{"compound": "VIr8", "system": "(110) film, about 11 Å thick ({100} on the underlying cubic axes)", "method": "DFT (PBEsol)", "workfunction [eV]": 5.41}
{"compound": "(001)-oriented ZrVGe surface", "space_group": "No. 139", "system": "film thickness 21.6 Å", "method": "DFT (PBEsol)", "workfunction [eV]": 3.05}
{"compound": "(001)-oriented NP-LaPdSn surface", "system": "film thickness 11.9 Å", "method": "DFT (PBEsol)", "calculated energy gap [eV]": 0.00}
{"compound": "MgSc6Cu5", "space_group": "Cmmm", "method": "MACE-MPA-0 (machine-learned potential)", "remark": "without LO-TO splitting", "highest Γ-point phonon frequency [cm^-1]": 251}
{"compound": "(100)-oriented MgLaPd2Al surface", "space_group": "No. 129", "system": "film thickness 6.4 Å", "method": "r2SCAN+rVV10", "surface energy σ [J/m^2]": 1.30}
{"compound": "orthorhombic LaYO3", "space_group": "No. 62", "method": "DFT (PBEsol)", "calculated smallest direct gap [eV]": 4.417}
{"compound": "In4PAsSb2", "space_group": "P3m1", "system": "(11-20) surface, 11.0 Å film", "method": "HISS+SOC", "calculated energy gap [eV]": 1.32}
{"compound": "Hf4Ru3Ir", "system": "(100) film, about 11 Å thick ({110} on the underlying cubic axes), with Co for the outermost Ru", "method": "r2SCAN meta-GGA", "calculated energy gap [eV]": 0.00}
{"compound": "ScZrRuIn", "space_group": "No. 99", "method": "HISS", "calculated energy gap [eV]": 0.00}
{"compound": "(100)-oriented ordered InAs0.2Sb0.8 surface", "space_group": "No. 82", "system": "film thickness 15.2 Å", "method": "HISS+SOC", "calculated smallest direct gap [eV]": 1.140}
{"compound": "(110)-oriented HfZr2CN2 surface", "space_group": "No. 139", "system": "film thickness 9.1 Å", "method": "DFT (PBEsol)", "surface energy σ [J/m^2]": 1.69}
{"compound": "(010)-oriented Ti2Ta4Nb surface", "space_group": "No. 2", "system": "film thickness 18.3 Å", "method": "r2SCAN meta-GGA", "average nearest-neighbor distance ⟨dNN⟩ [angstrom]": 2.750, "distance between the top and bottom atomic planes of the slab [angstrom]": 17.05, "shortest interatomic distance d_min [angstrom]": 2.627}
{"compound": "Cu2MnSiS4", "space_group": "Pmn21", "system": "neutral Mn vacancy, 32-atom cell", "method": "r2SCAN meta-GGA", "M_tot per cell [μB]": 13, "largest local spin magnetic moment μ_spin [μB]": 4.306}
{"compound": "ordered AlAs0.875Sb0.125", "space_group": "No. 25", "method": "TASK", "calculated largest spacing between adjacent energy levels near the Fermi level [eV]": 1.887, "calculated ε(lowest unoccupied) − ε(highest occupied) [eV]": 1.887}
{"compound": "(311)-oriented CaF2-type PtAl2 surface", "system": "film thickness 14.2 Å", "method": "r2SCAN+SOC", "workfunction [eV]": 4.43}
{"compound": "Ti12In3Sn", "space_group": "No. 47", "system": "zinc at the indium position (ZnIn) (site 1 of 2), substitution level 1/6", "method": "DFT-LDA", "D(E) averaged from about 0.4 eV below to about 0.4 eV above EF [states/eV per atom]": 1.423}
{"compound": "CdCN2", "space_group": "R-3m", "system": "(11-20) surface, 15.9 Å film", "method": "HSE06 hybrid DFT", "calculated energy gap [eV]": 3.33}
{"compound": "BeZnSe2", "space_group": "No. 26", "system": "neutral selenium vacancy defect (VSe) (site 2 of 2), 32-atom host supercell", "method": "HSE06 hybrid DFT", "average nearest-neighbor outward relaxation at the defect site [angstrom]": -0.092, "greatest distance moved by any host atom [angstrom]": 0.663}
{"compound": "AlB2-type ScB2", "space_group": "P6/mmm", "system": "(10-11) surface, 8.5 Å film", "method": "vdW-DF3-opt2", "remark": "doubtful: it includes the strain energy of another functional's geometry", "surface energy σ [J/m^2]": 2.67}
{"compound": "(110)-oriented Ru4FeGa5 surface", "space_group": "No. 123", "system": "film thickness 4.2 Å", "method": "PBEsol+DMFT", "largest lasting magnetic moment of any d shell in the paramagnetic regime [μB]": 2.087, "largest equal-time local magnetic moment of any d shell [μB]": 2.468}
{"compound": "(10-10)-oriented rhombohedral NaN3 surface", "system": "film thickness 7.4 Å", "method": "LAK", "IP [eV]": 4.20}
{"compound": "LaPtSbO6", "space_group": "No. 149", "system": "neutral platinum vacancy defect (VPt), 54-atom supercell, referenced to the pure elements", "method": "r2SCAN+D3(BJ)", "formation energy [eV]": 6.98}
{"compound": "Co4Pt5Ni", "space_group": "P4/mmm", "method": "LDA+SOC", "D(E) averaged from about 0.4 eV below to about 0.4 eV above EF [states/eV per atom]": 1.370, "largest local spin magnetic moment μ_spin [μB]": 1.767, "maximum absolute local orbital moment [μB]": 0.090}
{"compound": "Sc2CoAl8", "space_group": "P4/mmm", "system": "neutral C interstitial, 33-atom cell", "method": "AM05", "D(E) averaged from about 0.4 eV below to about 0.4 eV above EF [states/eV per atom]": 0.320}
{"compound": "(010)-oriented TiNb2Mo3 surface", "space_group": "No. 38", "system": "film thickness 6.8 Å", "method": "HISS+SOC", "calculated energy gap [eV]": 0.00}
{"compound": "Mg2ZnSn5O8", "space_group": "No. 25", "system": "lithium at the magnesium position (LiMg) (site 2 of 2), substitution level 1/4", "method": "HSE06 hybrid DFT", "remark": "doubtful: it includes the strain energy of another functional's geometry", "substitutional energy [eV]": 1.17}
{"compound": "(11-20)-oriented ScNbC2 surface", "space_group": "No. 194", "system": "film thickness 4.8 Å", "method": "DFT (PBEsol)", "workfunction [eV]": 3.56}
{"compound": "ordered Ga0.8Al0.2As0.6Sb0.4", "space_group": "No. 8", "system": "neutral aluminum self-interstitial (Al_i), 30-atom supercell, referenced to the pure elements", "method": "DFT (PBEsol)", "remark": "doubtful", "formation energy [eV]": 2.28}
{"compound": "CrIr", "space_group": "P-6m2", "system": "Rh substituting for Ir, 1 in 18", "method": "MVS", "D(E) averaged from about 0.4 eV below to about 0.4 eV above EF [states/eV per atom]": 0.947}
{"compound": "(010)-oriented HNiOCl surface", "space_group": "No. 160", "system": "film thickness 6.5 Å", "method": "PBEsol+DMFT", "largest lasting magnetic moment of any d shell in the paramagnetic regime [μB]": 1.878, "largest equal-time local magnetic moment of any d shell [μB]": 1.911}
{"compound": "Mg2SeI2", "space_group": "No. 166", "system": "2D form, 3 monolayers", "method": "DFT-LDA", "calculated energy gap [eV]": 2.46}
{"compound": "TiV5Mn4", "space_group": "No. 123", "method": "DFT (PBEsol)", "frequency of the lowest Γ-point optical mode (negative values denote imaginary frequencies) [cm^-1]": 76.00}